At the optB88-vdW//r²SCAN+rVV10 level, HfCl4 adsorbed on a full inhibitor layer of trichloro(propyl)silane (bound by Si(nPr)Cl3 → SiC3H7Cl* + 2 Cl*; 1.3 per nm²), less one molecule per cell, on bare ruthenium(0001) (lateral cell area: 1.57 nm²) (remark: not checked against measurements) shows an adsorption energy for molecular (undissociated) adsorption, negative if favorable of -2.51 eV. At the rev-vdW-DF2//r²SCAN+rVV10 level, HfCl4 adsorbed on noncrystalline SiO₂ with a surface Si-CH₃ concentration of 4.1 per nm² (lateral cell area: 1.45 nm²) (remark: not checked against measurements; one patch of a glass that a learned potential made; the slab may have a lower form) shows an adsorption energy for molecular (undissociated) adsorption, negative if favorable of -0.76 eV.